Q: What does r2SCAN give for MgRh2PtB [P4/mmm]?
A: The interband imaginary permittivity ε″ at 0.5 eV is 20, the interband imaginary permittivity ε″ at 0.75 eV is 18, the interband imaginary permittivity ε″ at 1 eV is 18, the interband imaginary permittivity ε″ at 1.25 eV is 23, the interband imaginary permittivity ε″ at 1.5 eV is 34 and the interband imaginary permittivity ε″ at 2 eV is 29.

Q: What does r2SCAN give for the barium palladium silver germanide Ba$_{2}$Pd$_{4}$AgGe$_{3}$ [P$\bar{4}$m2]?
A: The interband imaginary permittivity ε″ at 3 eV is 7.4 and the interband imaginary permittivity ε″ at 5 eV is 6.5.

Q: What does r2SCAN give for intermetallic Ba$_{2}$Ag$_{5}$Zn$_{4}$ [C2/m]?
A: The interband imaginary permittivity ε″ at 0.5 eV is 92, the interband imaginary permittivity ε″ at 0.75 eV is 52, the interband imaginary permittivity ε″ at 1 eV is 37, the interband imaginary permittivity ε″ at 1.25 eV is 28, the interband imaginary permittivity ε″ at 1.5 eV is 22 and the interband imaginary permittivity ε″ at 2 eV is 14.

Task: estimate the r2SCAN result for Y2AuB2 [Cmmm].
Answer: interband imaginary permittivity ε″ at 0.5 eV 43, interband imaginary permittivity ε″ at 0.75 eV 26, interband imaginary permittivity ε″ at 1 eV 18, interband imaginary permittivity ε″ at 1.25 eV 16, interband imaginary permittivity ε″ at 1.5 eV 10 and interband imaginary permittivity ε″ at 2 eV 6.6

Q: What does r2SCAN give for the dysprosium platinum germanide DyPtGe [Pnma]?
A: The interband imaginary permittivity ε″ at 3 eV is 12 and the interband imaginary permittivity ε″ at 5 eV is 10.

Q: What does r2SCAN give for MgAl3 [Pm-3m]?
A: The interband imaginary permittivity ε″ at 0.5 eV is 70, the interband imaginary permittivity ε″ at 0.75 eV is 100, the interband imaginary permittivity ε″ at 1 eV is 88, the interband imaginary permittivity ε″ at 1.25 eV is 35, the interband imaginary permittivity ε″ at 1.5 eV is 26 and the interband imaginary permittivity ε″ at 2 eV is 38.

Q: What does r²SCAN+rVV10 give for intermetallic RhBi$_{3}$ [Im$\bar{3}$]?
A: The interband imaginary permittivity ε″ at 0.5 eV is 11, the interband imaginary permittivity ε″ at 0.75 eV is 25, the interband imaginary permittivity ε″ at 1 eV is 44, the interband imaginary permittivity ε″ at 1.25 eV is 45, the interband imaginary permittivity ε″ at 1.5 eV is 48 and the interband imaginary permittivity ε″ at 2 eV is 32.

Q: What does r2SCAN give for Pd$_{8}$Ge$_{2}$Si [C2/m]?
A: The interband imaginary permittivity ε″ at 0.5 eV is 54, the interband imaginary permittivity ε″ at 0.75 eV is 24, the interband imaginary permittivity ε″ at 1 eV is 19, the interband imaginary permittivity ε″ at 1.25 eV is 21, the interband imaginary permittivity ε″ at 1.5 eV is 23 and the interband imaginary permittivity ε″ at 2 eV is 20.